Calculations on C4H10Cl2N10Zn in #15 with r²SCAN+rVV10 yield a nearest-neighbour bond length d(N–H) of 1.01 angstrom, a nearest-neighbour bond length d(C–H) of 1.08 angstrom, a nearest-neighbour bond length d(C–N) of 1.30 angstrom, a nearest-neighbour bond length d(Zn–N) of 2.00 angstrom and a nearest-neighbour bond length d(Zn–Cl) of 2.27 angstrom.

With r²SCAN+U shifted to the HSE06 gap, we obtain for Mn3Cr2Sb(PO4)6 in P1 a RI (long-wavelength limit) of 2.16, an electronic contribution to the dielectric constant of 4.67, a refractive index at a wavelength of 589 nm of 1.71, a Δn (long-wavelength limit) of 0.436, a birefringence value (Δn) at λ = 589 nm of 0.454 and an optical absorption edge at 1 μm⁻¹ (direct transitions only) of 1.13 eV.

Calculations on KMo6S8 in R-3 with DFT-r2SCAN yield a magnetic moment on the molybdenum atom of 0.12 μ_B.

Calculations on Cu4Au5Ge in #123 with DFT-r2SCAN yield an optical dielectric constant (real part, 633 nm) of -14 and a dielectric loss factor ε″ at 633 nm wavelength of 12.